Computed values

| compound | space group | case | measured | method | remark | result |
|---|---|---|---|---|---|---|
| intermetallic SnCu | Cmcm | - | - | DFT-r2SCAN | - | λ_e-ph 0.478; mean free path l_e of conduction electrons at 300 K 11.50 nm |
| MgPt₆Si (magnesium platinum silicide) | P4/mmm | - | - | HSE03+SOC | - | theoretical energy gap 0.0 eV |
| Nb8Ni3Ru | C2/m | - | - | DFT-r2SCAN | doubtful: the cell and its end members may not have kept one structure | energy relative to the composition-weighted average of Nb₂Ru and Nb₂Ni in their I4/mmm forms 43.48 meV/atom |
| ordered Si₀.₅Ge₀.₁₂₅Sn₀.₃₇₅ | Cm | - | - | SevenNet-l3i5 (machine-learned potential) | without LO-TO splitting | highest optical phonon frequency at Γ 416 1/cm |
| intermetallic Ti₃Os | Immm | - | - | SCAN+rVV10 | - | theoretical energy gap 0.0 eV |
| Au1 Cu1 I4 Rb1 Tl1 | C2 | +1% uniaxial strain along [100] | - | DFT-HSE06 | without LO-TO splitting | highest optical phonon frequency at Γ 244 1/cm |
| ordered Hf₀.₅Ti₀.₅Se₂ | P2/m | +1% biaxial strain in the (100) plane | - | rVV10 | - | minimum optical phonon frequency ω_min at the Γ point (imaginary modes negative) -82.39 1/cm |
| ScPb₂TaO₆ (scandium lead tantalum oxide) | Amm2 | - | ScPb2TaO6 (perovskite): refractive index = 2.489 (single crystal, at 590 nm, prism critical angle) | HSE06+BSE | - | refractive index at λ = 589 nm from the Bethe–Salpeter equation 2.551 |
| Sr2PdIn3 | Cm | - | - | DFT-PBEsol | - | theoretical energy gap 0.0 eV |
| Br1 Cl1 Ge1 | Pnma | - | - | rVV10 | - | minimum optical phonon frequency ω_min at the Γ point (imaginary modes negative) 26.65 1/cm |
| La2Cu | Pnnm | - | - | DFT-HSE06 | doubtful: it relaxed to a cell whose proportions differ from the given one's by over 8% | ΔE_f 0.1 eV atom⁻¹ |
| Tl₂SrPbBr₆ (thallium strontium lead bromide) | R3 | - | - | BLYP | - | ΔE_f -1.5 eV atom⁻¹ |